DFT results

LiCa3AlAs2Se2 in P2/m, No. 10
functional: an optimally tuned hybrid with spin-orbit coupling
calculated energy gap: 2.04 eV

TiTaIr3Pt3 in R-3m, No. 166
functional: DFT (PBEsol)
calculated energy gap: 0.00 eV

B9C2N9 in P-6m2, No. 187
functional: HSE06 hybrid DFT
calculated energy gap: 0.11 eV

Th9O10Te8 in I4/mmm, No. 139
functional: HSE06 hybrid DFT
calculated energy gap: 0.94 eV

Ba3Y2F12 in P4/mbm, No. 127
functional: HSE06 hybrid DFT
calculated energy gap: 9.40 eV

Ti16Ge7WO48 in P222, No. 16
functional: HSE06 hybrid DFT
calculated energy gap: 1.37 eV

Mg10AlSi8AsP20 in I-4, No. 82
functional: HSE06 hybrid DFT
calculated energy gap: 1.98 eV

LuMg2O2(BO3) in Pbam, No. 55
functional: HSE06 hybrid DFT
calculated energy gap: 6.24 eV

ZnSc5Nb6O24 in P-1, No. 2
functional: HSE06 hybrid DFT
calculated energy gap: 2.06 eV

LuY3Ti4O14 in C2/c, No. 15
functional: HSE06 hybrid DFT
calculated energy gap: 4.47 eV

CeTh3O8 in Pm-3m, No. 221
functional: HSE06 hybrid DFT
calculated energy gap: 3.46 eV

LaBiMnO6 in P-31c, No. 163
functional: HSE06 hybrid DFT
calculated energy gap: 3.64 eV

germanium dioxide in I-43m, No. 217
functional: HSE06 hybrid DFT
calculated energy gap: 5.83 eV
measured: GeO2 (rutile, P42/mnm): band gap 4.68 eV

Mg6B14O25(PO4)Cl in F23, No. 196
functional: HSE06 hybrid DFT
calculated energy gap: 7.12 eV

Y3O4F in R-3m, No. 166
functional: HSE06 hybrid DFT
calculated energy gap: 5.89 eV

BaMgGe in P4/nmm, No. 129
functional: HSE06 hybrid DFT
calculated energy gap: 0.00 eV

Bi3Al3Mo2Se13 in P312, No. 149, nonmagnetic calculation
functional: HSE06+D3
calculated energy gap: 1.07 eV

CuHg2AlSe4 in I-4, No. 82
functional: HSE06 hybrid DFT
calculated energy gap: 0.88 eV

TmAuS2 in R-3m, No. 166
functional: HSE06 hybrid DFT
remark: 4f levels left out
calculated energy gap: 2.74 eV

cadmium germanium nitride in I-42d, No. 122
functional: DD-RSH-CAM with spin-orbit coupling
calculated energy gap: 2.21 eV

LaB5C3NH3 in Cm, No. 8
functional: HSE06 hybrid DFT
calculated energy gap: 1.20 eV

In8Ge6O21(BO3)(PO4) in P1, No. 1
functional: HSE06 hybrid DFT
calculated energy gap: 3.29 eV

Zn2V2O7 in P-1, no spin
functional: r2SCANh
calculated energy gap: 3.71 eV

Y3AlO6 in Cmc21, No. 36
functional: r2SCAN meta-GGA
calculated energy gap: 5.10 eV